Q: What does transition-state theory with Eckart tunneling on r2SCAN-D4//ωB97X-D3(BJ) give for the gas-phase insertion SiH3N(CH3)2 + SiF2 → CH3N(CH3)SiH2SiHF2 (remark: the same calculation in ωB97M-V missed its lab check on rates; may be far slower at low pressure)?
A: The base-10 logarithm of the limiting high-pressure rate constant k∞ in cm³ molecule⁻¹ s⁻¹ at 100 °C is -20.3, the base-10 logarithm of the limiting high-pressure rate constant k∞ in cm³ molecule⁻¹ s⁻¹ at 200 °C is -19.2, the base-10 logarithm of the limiting high-pressure rate constant k∞ in cm³ molecule⁻¹ s⁻¹ at 300 °C is -18.4 and the base-10 logarithm of the limiting high-pressure rate constant k∞ in cm³ molecule⁻¹ s⁻¹ at 400 °C is -17.9.

Task: estimate the transition-state theory with Eckart tunneling on CCSD(T)//ωB97X-D3(BJ) result for the gas-phase abstraction CuCl + CH3 → Cu + CH3Cl (remark: not checked against measurements; a large T1 diagnostic; the pair may be trapped as a complex; its basis overbinds saddles with such heavy atoms, so the barrier is probably too low).
Answer: base-10 logarithm of the limiting high-pressure rate constant k∞ in cm³ molecule⁻¹ s⁻¹ at 100 °C -21.0, base-10 logarithm of the limiting high-pressure rate constant k∞ in cm³ molecule⁻¹ s⁻¹ at 200 °C -19.3, base-10 logarithm of the limiting high-pressure rate constant k∞ in cm³ molecule⁻¹ s⁻¹ at 300 °C -18.1 and base-10 logarithm of the limiting high-pressure rate constant k∞ in cm³ molecule⁻¹ s⁻¹ at 400 °C -17.3

Q: What does transition-state theory with Eckart tunneling on CCSD(T)//ωB97X-D3(BJ) give for the gas-phase abstraction pathway from CuCl + SiCl3 to Cu + SiCl4 (remark: not checked against measurements; in ωB97M-V at 300 °C it's limited by collisions, so only an upper bound; overstated, as the saddle lies below the reactants; its basis overbinds saddles with such heavy atoms, so the barrier is probably too low)?
A: The base-10 logarithm of the limiting high-pressure rate constant k∞ in cm³ molecule⁻¹ s⁻¹ at 100 °C is -9.5, the base-10 logarithm of the limiting high-pressure rate constant k∞ in cm³ molecule⁻¹ s⁻¹ at 200 °C is -9.5, the base-10 logarithm of the limiting high-pressure rate constant k∞ in cm³ molecule⁻¹ s⁻¹ at 300 °C is -9.6 and the base-10 logarithm of the limiting high-pressure rate constant k∞ in cm³ molecule⁻¹ s⁻¹ at 400 °C is -9.9.

Task: estimate the transition-state theory with Eckart tunneling on PBE0-D3(BJ)//ωB97X-D3(BJ) result for the homogeneous gas-phase protolytic reaction between RhCl3 and N2H4 producing Rh(NH2NH)Cl2 and HCl (remark: the same calculation in ωB97M-V missed its lab check on rates; in ωB97M-V at 300 °C it's limited by collisions, so only an upper bound; a ground state's spin is unsure; overstated, as the saddle lies below the reactants).
Answer: base-10 logarithm of the limiting high-pressure rate constant k∞ in cm³ molecule⁻¹ s⁻¹ at 100 °C -9.4, base-10 logarithm of the limiting high-pressure rate constant k∞ in cm³ molecule⁻¹ s⁻¹ at 200 °C -9.3, base-10 logarithm of the limiting high-pressure rate constant k∞ in cm³ molecule⁻¹ s⁻¹ at 300 °C -9.3 and base-10 logarithm of the limiting high-pressure rate constant k∞ in cm³ molecule⁻¹ s⁻¹ at 400 °C -9.2

Q: What does transition-state theory with Eckart tunneling on PBE0-D3(BJ)//ωB97X-D3(BJ) give for the gas-phase oxidative addition Ru(dmbd)(CO)2 + Si2H6 → Ru(SiH3)2(dmbd)(CO)2 (dmbd: 2,3-dimethylbutadiene) (remark: the same calculation in ωB97M-V missed its lab check on rates; overstated, as the saddle lies below the reactants; may be far slower at low pressure; another path may be far faster)?
A: The base-10 logarithm of the limiting high-pressure rate constant k∞ in cm³ molecule⁻¹ s⁻¹ at 100 °C is -11.6, the base-10 logarithm of the limiting high-pressure rate constant k∞ in cm³ molecule⁻¹ s⁻¹ at 200 °C is -12.4, the base-10 logarithm of the limiting high-pressure rate constant k∞ in cm³ molecule⁻¹ s⁻¹ at 300 °C is -12.9 and the base-10 logarithm of the limiting high-pressure rate constant k∞ in cm³ molecule⁻¹ s⁻¹ at 400 °C is -13.2.

Q: What does transition-state theory with Eckart tunneling on r2SCAN-D4//ωB97X-D3(BJ) give for the ligand-exchange pathway from TiCl4 + Al(CH3)3 to Ti(CH3)Cl3 + Al(CH3)2Cl in the gas phase (remark: not checked against measurements; overstated, as the saddle lies below the reactants)?
A: The base-10 logarithm of the limiting high-pressure rate constant k∞ in cm³ molecule⁻¹ s⁻¹ at 100 °C is -13.9, the base-10 logarithm of the limiting high-pressure rate constant k∞ in cm³ molecule⁻¹ s⁻¹ at 200 °C is -14.0, the base-10 logarithm of the limiting high-pressure rate constant k∞ in cm³ molecule⁻¹ s⁻¹ at 300 °C is -14.0 and the base-10 logarithm of the limiting high-pressure rate constant k∞ in cm³ molecule⁻¹ s⁻¹ at 400 °C is -14.0.

Q: What does transition-state theory with Eckart tunneling on ωB97M-V//ωB97X-D3(BJ) give for the gas-phase ligand exchange Cu(Me-amd) + SiH3N(CH3)2 → Cu(N(CH3)2) + SiH3N(C(CH3)(NCH3))(CH3) (Me-amd: N,N'-dimethylacetamidinate) (remark: not checked against measurements; in ωB97M-V at 300 °C it's limited by the products' separation, so only an upper bound; overstated, as the saddle lies below the reactants)?
A: The base-10 logarithm of the limiting high-pressure rate constant k∞ in cm³ molecule⁻¹ s⁻¹ at 100 °C is -20.2, the base-10 logarithm of the limiting high-pressure rate constant k∞ in cm³ molecule⁻¹ s⁻¹ at 200 °C is -18.0, the base-10 logarithm of the limiting high-pressure rate constant k∞ in cm³ molecule⁻¹ s⁻¹ at 300 °C is -16.5 and the base-10 logarithm of the limiting high-pressure rate constant k∞ in cm³ molecule⁻¹ s⁻¹ at 400 °C is -15.5.

Task: estimate the transition-state theory with Eckart tunneling on PW6B95-D3(BJ)//ωB97X-D3(BJ) result for the homogeneous gas-phase protolytic reaction between SiH2I2 and CH3OH producing SiH2IOCH3 and HI (remark: the same calculation in ωB97M-V missed its lab check on rates; a lower saddle may exist).
Answer: base-10 logarithm of the limiting high-pressure rate constant k∞ in cm³ molecule⁻¹ s⁻¹ at 100 °C -21.6, base-10 logarithm of the limiting high-pressure rate constant k∞ in cm³ molecule⁻¹ s⁻¹ at 200 °C -20.1, base-10 logarithm of the limiting high-pressure rate constant k∞ in cm³ molecule⁻¹ s⁻¹ at 300 °C -19.1 and base-10 logarithm of the limiting high-pressure rate constant k∞ in cm³ molecule⁻¹ s⁻¹ at 400 °C -18.4

Task: estimate the transition-state theory with Eckart tunneling on r2SCAN-D4//ωB97X-D3(BJ) result for vapor-phase N2H4 addition to MoO2Br2 producing MoO(NH2NH)(OH)Br2 (remark: not checked against measurements; may be far slower at low pressure).
Answer: base-10 logarithm of the limiting high-pressure rate constant k∞ in cm³ molecule⁻¹ s⁻¹ at 100 °C -20.5, base-10 logarithm of the limiting high-pressure rate constant k∞ in cm³ molecule⁻¹ s⁻¹ at 200 °C -19.5, base-10 logarithm of the limiting high-pressure rate constant k∞ in cm³ molecule⁻¹ s⁻¹ at 300 °C -18.7 and base-10 logarithm of the limiting high-pressure rate constant k∞ in cm³ molecule⁻¹ s⁻¹ at 400 °C -18.1

Task: estimate the transition-state theory with Eckart tunneling on ωB97M-V//ωB97X-D3(BJ) result for the gas-phase protolysis Pt(MeCp)(CH3)3 + N2H4 → Pt(NH2NH)(CH3)3 + MeCpH (MeCpH: 1-methylcyclopentadiene) (remark: this method missed its lab check on rates).
Answer: base-10 logarithm of the limiting high-pressure rate constant k∞ in cm³ molecule⁻¹ s⁻¹ at 100 °C -31.6, base-10 logarithm of the limiting high-pressure rate constant k∞ in cm³ molecule⁻¹ s⁻¹ at 200 °C -28.1, base-10 logarithm of the limiting high-pressure rate constant k∞ in cm³ molecule⁻¹ s⁻¹ at 300 °C -25.8 and base-10 logarithm of the limiting high-pressure rate constant k∞ in cm³ molecule⁻¹ s⁻¹ at 400 °C -24.2

Q: What does transition-state theory with Eckart tunneling on ωB97M-V//ωB97X-D3(BJ) give for the gas-phase reaction Hf(CH3O)(MeCp)2(CH3) + SiH3OH → Hf(OSiH3)(MeCp)2(CH3) + CH3OH (second reactant: a molecular model of a lone silanol, in its smallest model; surface modeled: silica) (remark: not checked against measurements; overstated, as the saddle lies below the reactants)?
A: The base-10 logarithm of the limiting high-pressure rate constant k∞ in cm³ molecule⁻¹ s⁻¹ at 100 °C is -15.2, the base-10 logarithm of the limiting high-pressure rate constant k∞ in cm³ molecule⁻¹ s⁻¹ at 200 °C is -15.4, the base-10 logarithm of the limiting high-pressure rate constant k∞ in cm³ molecule⁻¹ s⁻¹ at 300 °C is -15.5 and the base-10 logarithm of the limiting high-pressure rate constant k∞ in cm³ molecule⁻¹ s⁻¹ at 400 °C is -15.6.

Q: What does transition-state theory with Eckart tunneling on PW6B95-D3(BJ)//ωB97X-D3(BJ) give for the gas-phase oxygen transfer Ir(acac)(CO) + N2O → IrO(acac)(CO) + N2 (acac: acetylacetonate) (remark: the same calculation in ωB97M-V missed its lab check on rates; needs a change of spin, so may be far slower; strong spin-orbit coupling is left out)?
A: The log10 of the HPL rate coefficient (cm³ molecule⁻¹ s⁻¹) on the singlet PES at 100 °C is -17.4, the log10 of the HPL rate coefficient (cm³ molecule⁻¹ s⁻¹) on the singlet PES at 200 °C is -16.7, the log10 of the HPL rate coefficient (cm³ molecule⁻¹ s⁻¹) on the singlet PES at 300 °C is -16.2 and the log10 of the HPL rate coefficient (cm³ molecule⁻¹ s⁻¹) on the singlet PES at 400 °C is -15.8.

Task: estimate the transition-state theory with Eckart tunneling on PW6B95-D3(BJ)//ωB97X-D3(BJ) result for the gas-phase oxidative addition Ir(C2H4)Cp + CH3CH2I → Ir(C2H4)(C2H5)CpI (remark: the same calculation in ωB97M-V missed its lab check on rates; may be far slower at low pressure; backside and radical paths weren't searched).
Answer: base-10 logarithm of the limiting high-pressure rate constant k∞ in cm³ molecule⁻¹ s⁻¹ at 100 °C -16.7, base-10 logarithm of the limiting high-pressure rate constant k∞ in cm³ molecule⁻¹ s⁻¹ at 200 °C -16.4, base-10 logarithm of the limiting high-pressure rate constant k∞ in cm³ molecule⁻¹ s⁻¹ at 300 °C -16.2 and base-10 logarithm of the limiting high-pressure rate constant k∞ in cm³ molecule⁻¹ s⁻¹ at 400 °C -16.0

Q: What does transition-state theory with Eckart tunneling on PBE0-D3(BJ)//ωB97X-D3(BJ) give for the ligand-exchange pathway from In(CH3)3 + SiH(CH3)3 to InH(CH3)2 + Si(CH3)4 in the gas phase (remark: not checked against measurements)?
A: The base-10 logarithm of the limiting high-pressure rate constant k∞ in cm³ molecule⁻¹ s⁻¹ at 100 °C is -33.5, the base-10 logarithm of the limiting high-pressure rate constant k∞ in cm³ molecule⁻¹ s⁻¹ at 200 °C is -29.7, the base-10 logarithm of the limiting high-pressure rate constant k∞ in cm³ molecule⁻¹ s⁻¹ at 300 °C is -27.3 and the base-10 logarithm of the limiting high-pressure rate constant k∞ in cm³ molecule⁻¹ s⁻¹ at 400 °C is -25.5.

Task: estimate the transition-state theory with Eckart tunneling on PW6B95-D3(BJ)//ωB97X-D3(BJ) result for the gas-phase oxidative addition of CH3OH to Mo(CO)5 to form MoH(CH3O)(CO)5 (remark: the same calculation in ωB97M-V missed its lab check on rates; may be far slower at low pressure).
Answer: base-10 logarithm of the limiting high-pressure rate constant k∞ in cm³ molecule⁻¹ s⁻¹ at 100 °C -28.7, base-10 logarithm of the limiting high-pressure rate constant k∞ in cm³ molecule⁻¹ s⁻¹ at 200 °C -25.6, base-10 logarithm of the limiting high-pressure rate constant k∞ in cm³ molecule⁻¹ s⁻¹ at 300 °C -23.5 and base-10 logarithm of the limiting high-pressure rate constant k∞ in cm³ molecule⁻¹ s⁻¹ at 400 °C -22.0

Q: What does transition-state theory with Eckart tunneling on r2SCAN-D4//ωB97X-D3(BJ) give for the gas-phase oxidative addition Ru(CH3)Cp(CO) + SiH2Cl2 → Ru(SiH2Cl)(CH3)CpCl(CO) (remark: the same calculation in ωB97M-V missed its lab check on rates; part of the path wasn't followed, so the barrier may be higher; overstated, as the saddle lies below the reactants; may be far slower at low pressure; the pair may be trapped as a complex)?
A: The base-10 logarithm of the limiting high-pressure rate constant k∞ in cm³ molecule⁻¹ s⁻¹ at 100 °C is -9.9, the base-10 logarithm of the limiting high-pressure rate constant k∞ in cm³ molecule⁻¹ s⁻¹ at 200 °C is -11.0, the base-10 logarithm of the limiting high-pressure rate constant k∞ in cm³ molecule⁻¹ s⁻¹ at 300 °C is -11.8 and the base-10 logarithm of the limiting high-pressure rate constant k∞ in cm³ molecule⁻¹ s⁻¹ at 400 °C is -12.4.